Computed values

We ran DFT-r2SCAN on K6BaS4 (P42/nmc) and found that its density is 2.07 g/cm³, its energy above competing phases is 41 meV/atom and its cohesive energy is 3.16 eV/atom. We ran r2SCAN+D4 with spin-orbit coupling on ICl (Aem2) (element: Cl) and found that its field gradient Vzz at Cl is 35.33 10²¹ V/m², its asymmetry η of the gradient at Cl is 0.11, its quadrupole coupling of ³⁵Cl is 69.79 MHz and its quadrupole resonance frequency of ³⁵Cl is 34.96 MHz.